Calculated properties

1. CuPt-ordered In0.5Al0.5P: DFT-PBE volume 23.5 Å³ per atom
2. Au, (111) film, about 12 Å thick, with Ag for the outermost Au: DFT-PBEsol density of states within about 0.2 eV of the Fermi level 0.294 states/eV per atom
3. BiSbSeTe2 [R3m], atomically thin sheet, 1-layer: DFT (r2SCAN) (remark: doubtful) ionization potential 5.23 eV
4. (0001)-oriented ScInO3 surface [R-3], 18.9 Å slab: DFT (LDA) surface energy 1.43 J/m²
5. alpha-lithium aluminum hexahydride, point defect Hg_Al (site 2 of 2), 1 in every 4 substituted: DFT (r2SCAN) computed widest gap near the Fermi level 2.420 eV, computed gap between filled and empty levels 0.000 eV
6. (11-20)-oriented InAlAsSb surface [P3m1], 8.6 Å slab: HSEsol computed band gap 1.79 eV
7. CoAu3 [Pm-3m]: LAK (remark: not the ground state) net magnetic moment 0.49 μB per atom
8. In5Sb3 [I4/mmm]: DFT-PBE volume 27.8 Å³ per atom
9. cubic gallium antimonide, neutral point defect V_Ga, in the antimony-rich limit, using a cell of 32 atoms: PBE+D3 (remark: doubtful: it includes the strain energy of another functional's geometry) formation energy 1.97 eV
10. molybdenum, film, in (110) orientation,, approximately 9 Å thick, with W on the outermost Mo sites: WC work function 4.93 eV
11. AgAu [R-3m]: DFT-PBEsol lattice constant a 2.875 Å, lattice constant c 14.09 Å
12. BaSrTiO4 [I4mm]: DFT-PBEsol volume 14.3 Å³ per atom
13. InAlO3 [R3c], Sn substituting for Al, 1 in 8: DFT-PBE (remark: doubtful: it includes the strain energy of another functional's geometry) substitution energy 5.48 eV
14. FePtPd2Ni4 [P4mm], point defect Ir_Pt, 1 in every 4 substituted: DFT (r2SCAN) substitution energy 0.64 eV
15. ThCr2Si2-type SrCo2P2 [I4/mmm], (101) surface, 10.6 Å film: DFT-PBEsol work function 4.44 eV
16. (100)-oriented bismuth phosphate surface [Cmcm], 10.5 Å slab: HSE06@PBE ionization potential 8.43 eV
17. Zr2TiN3 [P2/m], neutral point defect V_Ti, periodic cell with 24 atoms: DFT-PBEsol density of states within about 0.4 eV of the Fermi level 0.308 states/eV per atom
18. (110)-oriented TiRuTe surface [F-43m], 6.4 Å slab: WC (remark: doubtful: it includes the strain energy of another functional's geometry) surface energy 1.50 J/m²
19. (0001)-oriented hexagonal rubidium antimonide surface, 16.7 Å slab: HSE06@PBE computed smallest direct gap 0.910 eV [experiment: Rb3Sb (cubic, Li3Bi type, Fm-3m): band gap 1.0 eV (p-type)]
20. geikielite (MgTiO3) [R-3], (0001) surface, 9.4 Å film: HSEsol electron affinity 1.49 eV
21. ordered Sn0.75Ge0.25O2 [Cmmm], neutral point defect V_O (site 3 of 3), supercell size: 24 atoms, reference: pure elements: MACE-MPA-0 (machine-learned potential) formation energy 4.42 eV
22. (010)-oriented PbSi2Ge3 surface [Imm2], 6.1 Å slab: DFT-PBEsol mean distance to the nearest neighbour 2.466 Å, distance between the film's outermost nuclei 5.119 Å, shortest distance between two atoms 2.358 Å
23. ZrTiGeSi3 [C2]: DFT (r2SCAN) lattice constant a 4.997 Å, lattice constant b 8.583 Å, lattice constant c 5.072 Å, density 5.191 g/cm³, mean distance to the nearest neighbour 2.618 Å, mean distance from Zr to its 10 nearest neighbours 2.788 Å
24. HfSnZr2O8, atomically thin sheet: DFT-PBEsol hole mass (harmonic mean over directions) 2.177 m_e, energy of mixing from HfZrO4 and SnZrO4 as such sheets 15.61 meV/atom